According to r²SCAN, AgGa11O12F12 (C2, no. 5) has a volume of 11 A^3/atom.
According to RPBE, a TiCo6Ge6(11-22) slab (P6/mmm, no. 191) (slab: large) has a ΔE_COOH* (RPBE) of -1.48 eV, a ΔE_HCOO* (RPBE) of -1.73 eV and an E_ads(COOH) − E_ads(HCOO) (RPBE) of 0.24 eV.
According to r²SCAN, La2Sc2SnGeO (C2/m, no. 12) has an E_form of -1.6 eV atom⁻¹.
At the r²SCAN level, GdYSc3GaO6(O2)3 (P1, no. 1) shows a density ρ of 5.24 g/cm^3, an energy above the lowest-energy combination of other phases of 149 meV atom⁻¹ and a cohesive energy of the solid of 5.99 eV atom⁻¹.
At the r²SCAN level, Ca8In2O11 (P-1, no. 2) shows a shear elastic modulus of 70 GPa and a Young's modulus E of 174 GPa.
At the r²SCAN level, YZrAs (P4/nmm, no. 129) shows a max. atomic moment of 0.18 μ_B, a magnetisation μ_0M of 0.10 T, a magnitude of the spin polarisation P at the Fermi energy of 22 % and an energy of the lowest non-ferromagnetic order relative to the ferromagnetic state of 13 meV per magnetic atom.
At the r2SCAN+rVV10 level, La5RhTe4 (C2/m) shows a volume of 33 A^3/atom.
At the r²SCAN level, the (112) surface of Fe2Co4ZnAl (P4/mmm) shows a vacuum work function of 4.8 eV.
At the r²SCAN level, RuZn2H6 (Fm-3m, no. 225) shows a calculated lowest direct bandgap of 2.93 eV.
At the GGA-PBEsol level, Ti3Ta13Hg4 (Pmm2, no. 25) shows a net magnetization of 0.0 Bohr magnetons per atom.
According to r²SCAN, AgNiAlCl6 (R3) has a volume of 23 A^3/atom.
According to r2SCAN+U, quasi-harmonic to first order, BaCuO2 (P42/mmc, no. 131) has an average linear thermal expansion coefficient at room temperature (r2SCAN+U) of 11.7 ppm/K, an average linear CTE (300–1000 K, r2SCAN+U) of 12.9 ppm/K, a thermodynamic Grüneisen parameter at room temperature from r2SCAN with a Hubbard U correction of 1.60, an αK_T at room temperature from r²SCAN+U of 3.81 MPa/K, an α_a(300 K) from r2SCAN+U of 11.9 ppm/K and a b-axis thermal expansion coefficient at room temperature (r2SCAN+U) of 11.9 ppm/K.
At the r2SCAN+rVV10 level, the (001) surface of BaInAsTe (P21/c) (remark: perhaps lowered by a distortion) shows a surface energy per unit area of 0.5 J m⁻².
According to r²SCAN, Sr3IrO6 (R-3c) has a max. atomic moment of 1.14 μ_B, a magnetisation μ_0M of 0.00 T and an energy of the lowest non-ferromagnetic order relative to the ferromagnetic state of -34 meV per magnetic atom.
According to r²SCAN, CaFe4Ga2 (P42/mnm, no. 136) has a density ρ of 6.12 g/cm^3, an energy above the lowest-energy combination of other phases of 201 meV atom⁻¹, a cohesive energy of the solid of 3.83 eV atom⁻¹ and a DOS at E_F of 0.49 per eV per atom.
At the r²SCAN level, a helium interstitial in Ca3Lu3Ir3PtGe2Si4 (Cm, no. 8) shows a binding energy of an extra helium atom to the host lattice of -0.99 eV, a relaxation volume Ω_rel of an interstitial helium atom of 2.7 Å³ and a total magnetic moment of the cell with one extra He atom relative to the pristine cell of 0.00 μ_B.
At the r²SCAN level, CuSi (Cmcm, no. 63) shows a volume of 14 A^3/atom.
At the r²SCAN level, an Ag17Bi(001) slab (C2/m, no. 12) (slab: large) shows a ΔE_S* (r2SCAN) of 0.46 eV.
According to r2SCAN+rVV10, a La3CS2(001) slab (I4/mmm, no. 139) has a vacuum work function of 2.9 eV.
According to GGA-PBEsol, the (20-1) surface of TiAl2 (C2/m) has a vacuum work function of 4.3 eV.
At the r²SCAN level, a neutral O vacancy in Tl4RhRu3O14 (Pmma) shows a total magnetic moment change ΔM upon vacancy formation of 0.00 μ_B.
According to r2SCAN+rVV10, Li8ThTe6 (R-3, no. 148) has an E_form of -1.2 eV atom⁻¹.
At the r²SCAN level, Zr2Zn3 (I4/mmm, no. 139) shows a shear elastic modulus of 40 GPa and a Young's modulus E of 106 GPa.
At the r²SCAN level, Ca2ZnGa (Pmc21) shows a calculated bandgap of 0.0 eV.
According to r²SCAN, RbBaHfTaO6 (Cmcm, no. 63) has a volume of 15 A^3/atom.
According to r²SCAN, Ti2TaC3 (C2/m, no. 12) has an E_form of -0.9 eV atom⁻¹.
According to r2SCAN+rVV10, HgBeTe2 (Pna21, no. 33) has a volume of 28 A^3/atom.
At the r²SCAN level, a TiPd2Zn(111) slab (Fm-3m, no. 225) shows a vacuum work function of 4.7 eV.
At the r²SCAN level, HfZr3N2 (P-3m1, no. 164) shows a shear elastic modulus of 80 GPa and a Young's modulus E of 206 GPa.
At the RPBE level, an YbPtInGa(112) slab (Pnma, no. 62) shows a RPBE adsorption energy of H of -0.31 eV.
At the r²SCAN level, a Lu20Pa3HfZrAl15C32(001) slab (Cm, no. 8) shows a r2SCAN molecular adsorption energy of CH4 of -0.36 eV.
According to r2SCAN+rVV10, a Ba2In2Se5(100) slab (Pna21, no. 33) (another cut) has a surface energy per unit area of 0.5 J m⁻².